DFT results

| Compound | Symmetry | Case | Method | Volume [Å³ per atom] |
|---|---|---|---|---|
| orthorhombic strontium molybdate(IV) | Imma, No. 74 | +1.6% biaxial strain parallel to (001) | PET-OMAD-S (machine-learned potential) | 12.5 |
| rhombohedral ordered W₀.₅Mo₀.₅O₃ | R3m, No. 160 | - | PET-MAD-S 1.6 (machine-learned potential) | 14.2 |
| tetragonal Ge1 Li2 Pb1 Se4 | I4̄2m, No. 121 | - | PET-OMat-S (machine-learned potential) | 24.6 |
| orthorhombic ordered Mg₀.₂₅Cd₀.₇₅S₀.₇₅Se₀.₂₅ | Pmm2, No. 25 | - | PBEsol | 19.9 |